| formula | symmetry | functional | reflectance (450 nm) [%] | reflectance (550 nm) [%] | reflectance (633 nm) [%] | reflectance (650 nm) [%] |
|---|---|---|---|---|---|---|
| Y4Pt2O | P21/m | r²SCAN | 33 | 46 | 54 | 55 |
| La2PdGa12 | P4/nbm | r²SCAN | 60 | 58 | 57 | 57 |
| ordered Hf0.25Zr0.75Sb | R3 | r²SCAN | 44 | 46 | 47 | 48 |
| Au5Ga | Cmmm | r²SCAN | 54 | 62 | 73 | 75 |
| Ti8Si | I4/mmm | r²SCAN | 53 | 51 | 55 | 56 |
| HfTiCSe | R3m | r²SCAN | 34 | 38 | 44 | 44 |
| CaAg4Ga2 | P42/mnm | r²SCAN | 62 | 67 | 73 | 73 |
| Sr2Rh3PdSb4 | P-4m2 | r²SCAN | 33 | 46 | 51 | 53 |
| Nb | P63/mmc | r²SCAN | 61 | 65 | 64 | 64 |
| Pr3Ni4Ge4 | Immm | r²SCAN | 35 | 43 | 50 | 51 |
| SrSc4Ni5 | P4/mmm | r²SCAN | 39 | 40 | 45 | 49 |
| Sc4PbC2Bi | P-6m2 | r²SCAN | 45 | 53 | 54 | 53 |
| YZr5Al3 | P63/mcm | r²SCAN | 52 | 51 | 49 | 51 |
| Mn4ZnSiC2 | P-6m2 | r²SCAN | 49 | 56 | 54 | 54 |
| MgZrCu2 | P63/mmc | r²SCAN | 48 | 48 | 47 | 47 |
| Au7GaGe2 | Cmmm | r²SCAN | 59 | 63 | 64 | 65 |
| Ag5Au6In | Immm | r²SCAN | 54 | 76 | 87 | 88 |
| TiNbWIr | F-43m | r²SCAN | 61 | 63 | 70 | 71 |
| YRh4In | F-43m | r²SCAN | 62 | 66 | 70 | 69 |
| CeFeSiN | P4/nmm | r²SCAN | 39 | 41 | 46 | 46 |
| PaCo5P2 | Immm | r²SCAN | 54 | 60 | 59 | 59 |
| Tm3Ru | Pnma | r²SCAN | 52 | 52 | 52 | 52 |
| ordered YIn0.25Al0.75 | P4/mmm | r²SCAN | 60 | 62 | 61 | 61 |
| CaNi4Bi12 | Im-3 | r2SCAN+rVV10 | 58 | 62 | 63 | 64 |
| Ta2CuZn | P4mm | r²SCAN | 51 | 54 | 56 | 57 |
| Ca2Zn4In3Al | P-4m2 | r²SCAN | 57 | 60 | 59 | 58 |
| CsCePdS3 | P21/m | r2SCAN+rVV10 | 22 | 24 | 22 | 21 |
| Y2TiIr4Ga3 | P-4m2 | r²SCAN | 51 | 49 | 48 | 48 |
| La2Pd3AlGe4 | P-4m2 | r²SCAN | 48 | 49 | 46 | 46 |
| Ca2InAl | P4/mmm | r²SCAN | 62 | 52 | 62 | 62 |
| Ba2Ir2Sn | C2/c | r²SCAN | 45 | 48 | 50 | 50 |
| Sr2Rh9B6 | P6/mmm | r²SCAN | 40 | 49 | 53 | 54 |